First-principles data

Crystal & Space group & System & Method & Remark & Result \\
\hline
orthorhombic Sr$_5$Cu$_3$ intermetallic & No. 69 & neutral Va$_{Sr}$ (4-fold site), 32-atom cell & DFT-PBEsol & doubtful: it relaxed to a cell whose proportions differ from the given one's by over 8% & mean density of states in a window of roughly ±0.4 eV centred on E$_F$ 0.688 states/eV per atom \\
monoclinic KLiZnO$_2$ (potassium lithium zinc oxide) & No. 12 & Al$_{Zn}$, 1 in 6 & DFT-r2SCAN & - & substitution energy E$_{sub}$ -1.93 eV \\
orthorhombic V$_{11}$Ru intermetallic & No. 71 & - & PET-MAD-S 1.6 (machine-learned potential) & - & lowest Γ-point phonon frequency excluding acoustic modes (imaginary reported as negative) 157.1 1/cm \\
monoclinic Hf$_5$TaW$_2$C$_8$ (hafnium tantalum tungsten carbide) & No. 10 & - & HISS+SOC & - & calculated E$_{gap}$ 0.00 eV \\
beta-SrHN(010) surface & - & 7.8 Å film & DFT (LDA) & - & valence band maximum below the vacuum level 2.85 eV \\
Pd3CuGa2 & P4/mmm & - & DFT-r2SCAN & - & average volume per atom 14.0 A^3/atom \\
triclinic Rb$_4$Cd$_4$O$_2$Se$_3$S & No. 1 & - & DFT-r2SCAN & - & average volume per atom 26.9 A^3/atom \\
tetragonal FeCuO (iron copper oxide) & No. 129 & sheet, 2 layers & rVV10+SOC & not the ground state & vacuum work function 4.82 eV \\